DFT results

At the RPBE on rescaled r²SCAN geometries level, an isolated 0.67 nm thick (111) slab of Ir (Fm-3m) (3-atomic-layer slab, ordered Cl adsorption on the top side at a coverage of 7.8 × 10¹⁴ atoms/cm²) (remark: this method missed its lab check on elements' work functions) shows a work function Φ averaged over both faces of 5.38 eV.

At the CCSD(T)//ωB97X-D3(BJ) level, the gas-phase dissociative ionization e⁻ + Ru(NH2) → Ru⁺ + NH2 + 2 e⁻ (remark: not checked against measurements; an atom's spin-orbit lowering may be too small) shows a thermochemical threshold at 0 K of 9.86 eV.

According to r²SCAN on HSE06 geometries, Mo substituting for Hf in monoclinic HfO2 (P21/c) (charge -2, spin 1, about C1 symmetry, nucleus: Mo with 6 O at 2.06 to 2.36 Å, part of the defect and with the most spin) (remark: this charge is never the stable one) has a net unpaired spin inside the atomic Voronoi polyhedron of 1.819 electrons.

At the ωB97M-V/SMD//B3LYP-D4 level, neutral Ga–P bond hydrolysis in Ga(OH)2(H2O)–PH2 (GaP cluster model) in water (1 further explicit water, in pure water, hydrolysis) (remark: this method missed its lab check; the metal has fewer neighbors than in many solids, so may react far more easily than its film; the metal may hold too few waters; ωB97M-V's barriers on metals are below measured ones) shows an in vacuo electronic energy contribution to the free energy of activation at 25 °C of 10.2 kJ/mol, a continuum solvation component of the Gibbs free energy barrier at 25 °C of 28.0 kJ/mol, a ZPE contribution to ΔG‡ at 25 °C of -3.4 kJ/mol, a finite-temperature enthalpy correction to the Gibbs free energy barrier (without ZPVE) at 25 °C of -5.0 kJ/mol and a −TΔS‡ at 25 °C of 45.5 kJ/mol.

At the transition-state theory on rev-vdW-DF2//r²SCAN+rVV10 level, the reaction [C5H7O2]* + Mo(C6H6)2 → [C5H7O2]Mo(C6H6)* + C6H6 at a full inhibitor layer of acetylacetone (enol) (bound by Hacac → C5H7O2* + ½ H2; 3.4 per nm²), less one molecule per cell, on bare TiN(100) slab (1.78 nm² supercell, gas pressure 10 Pa) (remark: not checked against measurements; a structure isn't fully relaxed; from a constrained structure, not a true saddle; its electronic state is in doubt; the top may be a constrained point on the way into the layer; with estimated vibrations) shows a log10(r_net / s⁻¹) per site at 150 °C, competing reactions neglected of -15.9, a log10(r_net / s⁻¹) per site at 250 °C, competing reactions neglected of -12.9 and a log10(r_net / s⁻¹) per site at 350 °C, competing reactions neglected of -10.8.

At the rev-vdW-DF2 level, the reaction SiCl3N(CH3)2* → SiCl2N(CH3)2* + Cl* on Si-terminated C49-TiSi2(021) (axes a < c < b) shows a d_TS(Si-Cl), breaking bond of 2.24 Å, a magnitude of the TS imaginary frequency with the slab atoms held fixed of 114 1/cm, a net charge on the adsorbate at the saddle point (Bader partitioning) of -0.39 e and a zero-point energy correction to the forward activation energy of -0.01 eV.

At the ωB97X-D3(BJ) level, the transition state of the gas-phase ligand exchange IrCp(CO)2 + AlH3 → IrH(CO)2 + AlH2Cp (spin multiplicity 1, reaction step 1/2) shows a d(Ir–C) for the bond broken by the reaction of 2.15 Å, a MBO of the Ir–C bond that breaks in the reaction of 1.61, a d(Al–H) for the bond broken by the reaction of 1.61 Å, a MBO of the Al–H bond that breaks in the reaction of 0.83, an Ir–H distance (bond formed in the reaction) of 2.29 Å and an iridium-hydrogen bond order from Mayer analysis for the bond that the reaction forms of 0.08.

At the r2SCAN level, near-interfacial V_O defect containing 2 added F atoms, a-Al2O3 on a-InGaZnO4 (distance from interface 1 into the amorphous InGaZnO4: 0.2 Å) (remark: one site in one model; not checked against measurements) shows a binding energy of 2 F relative to free atoms (positive = bound), in charge state +1 before and after of 8.20 eV and a binding energy of 2 F relative to free atoms (positive = bound), in charge state 0 before and after of 9.32 eV.

According to r2SCAN, a regular C–C bond in the near-interface region of SiO2-covered 4H-SiC polar surfaces (structural model 4) (1.1 Å into the 4H-SiC from interface 1, the Si face, (0001), of 4H-SiC against SiO2, total charge 0, reaction: C-C + HCl → C-Cl + H-C) (remark: one path at one site in one model; the end is hardly a minimum; not checked against measurements) has an E_TS − E_FS of 0.01 eV and a reaction energy (negative = exothermic) of 4.36 eV.

At the r²SCAN+rVV10 level, the band of the rock of NH2 bonded to Si (mixed with the motion of the slab's own bonds; the higher in wavenumber of 2 such; one mode per cell) on amorphous Si2N2O with 1.7 NH2, 3.4 OH and 3.4 NH per nm² (1.2 nm² cell) (remark: such values missed their lab check in r2SCAN+rVV10; one small patch, and a learned potential made the glass) shows a vibrational frequency in the harmonic approximation of 892 1/cm.

At the r²SCAN-D4/SMD//B3LYP-D4 with no outer waters level, the aqueous conversion of [AlF2(OH)(H2O)3] (octahedral, singlet) to [AlF2(OH)(H2O)] (tetrahedral, singlet) (balanced with H2O(l)) (remark: not checked against measurements) shows a standard-state Gibbs free energy change (25 °C) of -2.0 kJ/mol.

According to scalar-relativistic CCSD(T), the isolated neutral Co–Bi diatomic system (lowest potential curve found, separated-atom asymptote set to zero) (remark: not checked against measurements) has a pair potential V(r) at r = 0.8 Å of 495.9 eV and a pair potential V(r) at r = 0.9 Å of 308.5 eV.

According to scalar-relativistic MP2, the isolated neutral He–B diatomic system (head-on approach along the lowest potential curve found, at the stated c.m. energy) (remark: not checked against measurements) has an apsis of the collision at 1 eV of 1.559 Å, an apsis of the collision at 3 eV of 1.092 Å, an apsis of the collision at 10 eV of 0.761 Å, an apsis of the collision at 30 eV of 0.559 Å, an apsis of the collision at 100 eV of 0.3646 Å and an apsis of the collision at 300 eV of 0.2073 Å.

At the ωB97X-D3(BJ) level, the gas-phase insertion reaction of SiH2 with Al(CH3)2Cl giving Al(SiH2Cl)(CH3)2 shows a net atomic charge of Al in the product from Hirshfeld population analysis of 0.51 e and a net atomic charge of Si in the product from Hirshfeld population analysis of 0.15 e.

According to r2SCAN, an O vacancy in amorphous In-Ga oxide (In:Ga = 1:1) (180-atom sample no. 2) (remark: a learned potential made the glass; not checked against measurements; corrected for the glass's own relaxation) has a macroscopic migration barrier, highest saddle on the easiest long-range path minus deepest-site energy, q = +2 of 1.21 eV.

According to DD-r²SCAN, Si on Ga's site next to interstitial H in CuAu-I ordered InGaAs2 (P-4m2) (an ordered alloy, in its lowest form at each charge) (remark: not checked against measurements) has a relaxation volume in charge state 0 of -0.4 Å³, a rate of change of formation energy with (001) in-plane biaxial tensile strain at charge 0 of -3 meV/%, a minimum strain derivative of the defect formation energy over orientations, uniaxial tension along [100] of the tetragonal cell, charge state 0 of -3 meV/% and a strain coefficient of the formation energy (tension positive) for uniaxial loading along [100] of the tetragonal cell with free lateral relaxation, most positive over orientations, charge 0 of 0 meV/%.

At the r²SCAN-D4/SMD//B3LYP-D4 level, the cleavage of the Ga–Sb bond by H3PO4 in water for the Ga(OH)2(H2O)-SbH2 cluster model of GaSb (3 extra explicit H2O, [etchant] = 1 M, incoming ligand coordinates to the metal first) (remark: this method missed its lab check; includes the metal's uptake of water; the metal may hold too few waters) shows a ΔG_PC relative to isolated reactants (T = 25 °C) of -22.3 kJ/mol.

According to r²SCAN+rVV10 with HSE06 band edges, B in an interstitial position in trigonal Te (P3121) (at the chemical-potential limit giving the lowest formation energy, Δμ(B) = 0 eV (elemental reference)) (remark: an unsure finite-size correction; a lower state may be missing; the defect may not keep this charge in a larger cell; not checked against measurements) has a formation energy in the -2 charge state with the Fermi level at the valence band maximum of 3.81 eV.

At the r²SCAN+rVV10 level, polar orthorhombic (Pca21) ZrO2 with Ba on 3.12% of the cation sites and Nb on 6.25% of the cation sites (fully relaxed Zr29Nb2BaO64 supercell, one special quasi-random structure) shows a Q_Bader(Nb), mean of 2.88 e, a Q_Bader(Zr), mean of 2.69 e, a Q_Bader(Ba), mean of 1.54 e and a Q_Bader(O), mean of -1.33 e.

At the rev-vdW-DF2 level, dissociation of adsorbed CH3CHCH2 into CH3CHCH* and H* on Al-terminated θ-CuAl2(001) shows a d_TS(C-H), breaking bond of 1.83 Å, a magnitude of the TS imaginary frequency with the slab atoms held fixed of 944 1/cm, a net charge on the adsorbate at the saddle point (Bader partitioning) of -1.98 e and a zero-point energy correction to the forward activation energy of -0.18 eV.

At the r²SCAN+rVV10 level, Be/Sn co-substituted wurtzite GaN with cation-site fractions of 16.7% Be and 16.7% Sn (zero stress, single Ga32Be8Sn8N48 SQS, monodomain state) (remark: this method missed its lab check) shows a piezoelectric strain coefficient d33 of 3.3 pm/V, a piezoelectric strain coefficient d31 of -1.6 pm/V, a piezoelectric strain coefficient d15 of -3.1 pm/V and a d33,f with in-plane substrate clamping, along c of 2.46 pm/V.

According to LAK on r²SCAN geometries, an O atom (bonded to 2 In, 1 Ga and 1 Zn; 3.82 Å from the defect) at interstitial H (charge -1; as a hydroxyl; nearest metals Ga at 2.5 Å, Ga at 2.6 Å, Zn at 2.6 Å, In at 2.7 Å and Ga at 2.8 Å) in melt-quenched amorphous InGaZnO4 (quench rate 270 K/ps) (remark: such values missed their lab check; a learned potential made the glass; it may ionize in a larger cell; metals trap two of the electrons, and in HSE06 such forms are almost never as stable as charge +1; includes a lasting rearrangement of the glass) has a C_Q(¹⁷O) of -2.20 MHz.

According to HSE06, Cr substituting for Ga in β-Ga2O3 (C2/m) (charge 0, spin 3/2, on the Ga site with 6 O at a mean 2.00 Å, about Cs symmetry, nucleus: Ga with 4 O at 1.83 to 1.87 Å, 3.35 Å from the atom with the most spin, mean of 2 alike) (remark: the isotropic part lacks core polarization) has a ⁶⁹Ga principal hyperfine coupling constant (smallest in magnitude) of 10.2 MHz, a gallium-69 hyperfine parameter along the principal axis of second-strongest coupling of 10.4 MHz and a gallium-69 hyperfine parameter along the principal axis of strongest coupling of 12.7 MHz.

At the HSE06 level, wurtzite ZnO with Li on 16.7% of the cation sites and In on 16.7% of the cation sites (stress-free, one quasi-random Zn32Li8In8O48 cell) (remark: not checked against measurements) shows a lattice parameter a of 3.302 Å and a cell length c of 5.188 Å.

According to r2SCAN, an O atom (bonded to 2 In and 1 Ga; 2.31 Å from the defect) at an O vacancy (charge +2; the missing O was bonded to 2 In, 1 Ga and 1 Zn; nearest metals In at 2.2 Å, Ga at 2.3 Å, In at 2.3 Å, Zn at 2.9 Å and Zn at 3.4 Å) in amorphous indium gallium zinc oxide with an atomic ratio of In:Ga:Zn = 2:1:3 (remark: not checked against measurements; a learned potential made the glass; includes a lasting rearrangement of the glass; without the cell's charged background, about 0.2 eV higher per unit of positive charge; with the core hole its sign may differ) has an initial-state ΔBE(O 1s) vs. the O mean in the defect-free film of 0.10 eV and a defect-induced initial-state shift in the O 1s binding energy of the same atom of 0.05 eV.

According to detailed balance with unit sticking on optB88-vdW//rev-vdW-DF2, SiBr3CH3 on Si-terminated NbSi2(10-12) (remark: the same calculation in rev-vdW-DF2 missed its lab check on binding energies) has a log10(k_des/s⁻¹) at 200 °C of 11.5, a log10(k_des/s⁻¹) at 300 °C of 12.4 and a log10(k_des/s⁻¹) at 400 °C of 12.9.

According to r²SCAN-D4//ωB97X-D3(BJ), the gas-phase dissociative electron attachment e⁻ + Zr(OMe)3(SMe) → Zr(OMe)2(SMe)⁻ + OCH3 (remark: not checked against measurements) has a thermochemical threshold at 0 K of 4.42 eV.

According to r²SCAN on r²SCAN+rVV10 geometries, a surface Si atom (bonded to O and 3 Ge; 1.5 Å below the surface's top heavy atom) of Si0.5Ge0.5(100) with every Si–Ge dimer saturated by OH (on Si) and H (on Ge), adjacent dimers in a row oppositely oriented (remark: one random arrangement of the alloy) has a ground-state QTAIM charge of Si of 1.17 e and a Bader charge on core-ionised Si, counting the hole's positive charge of 0.43 e.

At the r²SCAN+rVV10 level, the reaction PH3(g) + Cl* → PH2* + HCl(g) (exchange with a surface group; the two bonds swap partners) at a surface Si atom on Cl-passivated Si(110) (lateral cell area of 1.25 nm²) (remark: not checked against measurements; includes the strain of a crowded layer) shows an activation energy from the adsorbed state of 3.30 eV, a transition state energy with respect to the isolated reactants of 3.14 eV, a reverse barrier height with respect to the products in their adsorbed state of 2.82 eV and a maximum uphill energy along the full pathway through desorption, from any state to any later one of 3.30 eV.

At the RPBE//r²SCAN+rVV10 level, the reaction Mg* + Hacnac(g) → Mg(acnac)* + H* (on O) (acnac = 4-iminopent-2-en-2-olate) at a top Mg atom (originally bonded to 5 O) on bare MgO(100) (1.41 nm² cell) (remark: not checked against measurements) shows a reaction energy of ligand uptake of 0.16 eV.

According to HSE06 on r²SCAN+rVV10 geometries, GaN in the zinc blende structure with beryllium occupying 8.33% of the cation sites and oxygen 8.33% of the anion sites (fully relaxed Ga44Be4N44O4 supercell, one special quasi-random structure) (remark: not checked against measurements) has an energy above the wurtzite phase of 12.7 meV per formula unit.

According to r²SCAN ΔSCF on r²SCAN+rVV10 geometries, an O atom (in C5H7O2; bonded to C, and to 3 Mo of the surface; one of 2 alike) of reacted acetylacetone (enol) (split into C5H7O2 (on Mo) and H (on Mo)) on p(2×1)-O/Mo(110) (0.5 ML, threefold hollow) (surface coverage 0.89 nm⁻²) (remark: not checked against measurements; other products may be lower) has a core-level O 1s binding-energy shift (relative to O bonded to C in gaseous Hacac, after adding the adsorbate-free surface's work function) of 0.21 eV, an initial-state part of the O 1s shift (relative to O bonded to C in gaseous Hacac, after adding the adsorbate-free surface's work function) of 3.23 eV and a final-state (screening) part of the O 1s shift (relative to O bonded to C in gaseous Hacac, after adding the adsorbate-free surface's work function) of -3.02 eV.